DFT results

We ran TASK on r2SCAN geometries on H-doped β-Ga2O3 (C2/m, 1.11% of O sites substituted, 6.3×10²⁰ cm⁻³) (periodic array of neutral dopants, site beside 3 Ga (1 of them tetrahedral), at the undoped r2SCAN lattice, site symmetry m, no spin-orbit coupling) (remark: not checked against measurements; another form is close in energy, and other methods may prefer it) and found that its electron Fermi energy (EF − Ec) with the donors replaced by host atoms and their electrons compensated by jellium is 0.776 eV.

When wurtzite ZnO with Cd on 33.3% of the cation sites (stress-free, one quasi-random Zn32Cd16O48 cell) is calculated with r2SCAN+rVV10, the effective coordination number (ECN) of Zn is 4.0, the average length of bonds to Zn is 1.975 angstrom, the effective coordination number (ECN) of Cd is 4.0, the average length of bonds to Cd is 2.177 angstrom, the effective coordination number (ECN) of O is 3.8 and the average length of bonds to O is 2.019 angstrom.

When the aqueous cleavage of the Si-O bond of Si(OH)2-O in the ring Si(OH)2O(SiH2O)4 (a cluster model of SiO2) by water (helped by H3PO4) (3 further explicit waters, etchant at 1 mol/L, associative path) is calculated with ωB97M-V/SMD//B3LYP-D4 (remark: this method missed its lab check), the relative electronic energy of the product complex (separated reactants set to zero) is -36.8 kJ mol⁻¹.

We ran r2SCAN on r2SCAN+rVV10 geometries on Mg_Al substitutional defect at the 180° DW on (21-30) in wz-AlN (an IDB* with a kink every 2½ cells, whose step moves those kinks, charge -1, one defect per 123 Å² of wall) (remark: not checked against measurements; uncorrected for its images' field, which can attract the wall) and found that its binding energy of the defect to the domain wall, positive for attraction is 0.064 eV and its absolute difference in defect energy between the two domains is 0.000 eV.

When the reaction CHOH* → COH* + H* on Rh(111) is calculated with RPBE//rev-vdW-DF2 (remark: not checked against measurements), the ΔrE for separately adsorbed species is -0.80 eV.

When the reaction NH3* + O* → NH2* + OH* on Mo(110) precovered with 10.7 O per nm² (1.12 nm² cell) is calculated with harmonic transition-state theory on rev-vdW-DF2 (remark: this method missed its lab check on clean surfaces' barriers; the layer has a lower arrangement that the search missed; the layer rearranges into a higher form than its reference, and a lower one may exist), the lg(kf/s⁻¹) at 200 °C, site-normalised, unit coverages is 0.4, the lg(kf/s⁻¹) at 300 °C, site-normalised, unit coverages is 2.5, the lg(kf/s⁻¹) at 400 °C, site-normalised, unit coverages is 4.0 and the common logarithm of the rate constant of the back reaction in s⁻¹ per site, at 300 °C and unit coverages is 4.9.

We ran HSE06 (relaxed in HSE06) on F on O's site in amorphous In-Zn oxide (In:Zn = 1:3) (at an O site originally bonded to Zn at 1.93 Å, Zn at 1.96 Å, In at 2.17 Å, Zn at 2.19 Å, Fermi level at the conduction band minimum, against ½F2 and ½O2) (remark: a learned potential made the glass; not checked against measurements; one site in one model) and found that its energy of formation for charge state +1 is -1.22 eV and its energy of formation for charge state -1 is 0.57 eV.

We ran r2SCAN+rVV10 on a single Cu adatom on 4H-SiC(0001), with one H on each top Si atom (remark: this method missed its lab check on metal adatoms) and found that its adsorption energy relative to the free atom (negative = bound) is -0.744 eV.

When 1,2-ethanedithiol adsorbed on clean W(110) (1.13 nm² cell) is calculated with r2SCAN+rVV10, the change in surface dipole moment per simulation cell upon adsorption (positive when its positive end faces outward) is 0.93 e Å, the work function change ΔΦ on adsorption is -1.50 eV, the shift in the adsorption energy due to zero-point vibrations is 0.06 eV and the harmonic adsorption entropy at 250 °C and 1 bar is -217 J/(mol K).

We ran DD-r2SCAN on Bi on Si's site in beta-Si3N4 (P63/m) (in its lowest form at each charge) (remark: not checked against measurements) and found that its Ω_rel for q = -2 with EF at the valence-band maximum is 11.6 Å³ and its relaxation volume in charge state -2 with the Fermi level at the conduction band minimum is 7.1 Å³.

When an O atom (neighbours Ga at 1.82 Å (which has 4 O), Zn at 1.98 Å (4 O), In at 2.04 Å (5 O); 2.95 Å from the defect) at interstitial H (charge -1; as H on metal; nearest metals In at 1.8 Å, Ga at 2.8 Å, In at 3.1 Å, In at 3.1 Å and Zn at 3.2 Å) in InGaZnO4 in a low-density amorphous state at 4.75 g/cm³ is calculated with LAK ΔSCF on r2SCAN geometries (remark: not checked against measurements; a learned potential made the glass; usually not the lowest form at this charge; without the cell's charged background, about 0.2 eV higher per unit of positive charge), the O 1s core-level binding energy shift relative to the O average in the defect-free film is -0.75 eV.

When dissociation of adsorbed SiI3CH3 into SiI2CH3* and I* on Si-terminated t-WSi2(112) (tetragonal) is calculated with optB88-vdW//rev-vdW-DF2 (remark: the same calculation in rev-vdW-DF2 missed its lab check), the transition-state energy relative to the adsorbed reactant is 0.29 eV and the TS energy vs. gas-phase reactant is -0.60 eV.

We ran PBEsol on the Si atom adsorbed on the Si-terminated C49-TiSi2(021) surface (top atoms shifted to the lowest form found in the cut's own cell) (remark: the same calculation in r2SCAN missed its lab check on pure metals' adatoms; a lower path may exist; uses lower magnetic states in which it wasn't relaxed) and found that its energy barrier to migration at right angles to [100] is 1.19 eV and its Arrhenius activation energy for diffusion (formation + migration) at right angles to [100], stoichiometric material at 300 °C is 1.52 eV.

When Al on Mo's site in Mo3Al (Pm-3n) is calculated with RPBE + dilute-defect thermodynamics (remark: not checked against measurements), the effective defect formation energy in the stoichiometric compound at low temperature is 1.26 eV.

We ran LDA on Pca2₁ HfO2 with Si on 6.25% and Ce on 6.25% of the cation sites (stress-free, one quasi-random Hf28Si2Ce2O64 cell) (remark: not checked against measurements) and found that its average high-frequency dielectric constant ε∞ is 5.23.

When the (N_Si–Se_Si) defect complex in diamond cubic silicon (charge +1, C3v symmetry, atom: the defect's N, with 3 Si as neighbours) is calculated with r2SCAN, the highest local vibrational mode (LVM) frequency with only this atom allowed to move is 616 cm-1, the Einstein-oscillator wavenumber ν̃_E for one atom vibrating along its second-stiffest axis in an otherwise rigid lattice is 609 cm-1 and the lowest vibrational wavenumber from the single-atom partial Hessian (all other atoms frozen) is 352 cm-1.